{"compound": "MnTiO3", "space_group": "R3c", "method": "r²SCAN+U+rVV10", "bulk modulus [GPa]": 180, "observed": "bulk modulus 158 GPa (LiNbO3 structure (MnTiO3 II), isothermal)"}
{"compound": "RhPd₂Bi", "space_group": "Pmma", "method": "r²SCAN+rVV10", "bulk modulus [GPa]": 171}
{"compound": "MoTe₆O₆F₃₀", "space_group": "P1̄", "method": "r²SCAN+rVV10", "bulk modulus [GPa]": 18}
{"compound": "Mg₁₆Co₁₅Ge₁₆As", "space_group": "I4̄2m", "method": "r2SCAN", "bulk modulus [GPa]": 88}
{"compound": "Hg₂CdSeS₂", "space_group": "Cmc2₁", "method": "r²SCAN+rVV10", "bulk modulus [GPa]": 59}
{"compound": "Ba3V2O7", "space_group": "I4/mmm", "method": "r²SCAN+U", "bulk modulus [GPa]": 116}
{"compound": "CuTiF₆", "space_group": "P1̄", "method": "r²SCAN+rVV10", "bulk modulus [GPa]": 34}
{"compound": "PdCu₃Ga₈", "space_group": "Pm3̄m", "method": "r2SCAN", "bulk modulus [GPa]": 96}